Calculated properties

K3SbTe3 (R3m) was studied in GGA-PBEsol, where its lowest zone-centre optic mode frequency (negative when imaginary) equals 39.17 1/cm.
Ni3In2Sn (No. 155) was studied in r2SCAN+rVV10 (remark: doubtful), where its enthalpy of mixing ΔH_mix from the P63/mmc end members NiSn and NiIn equals -6.216 meV atom⁻¹.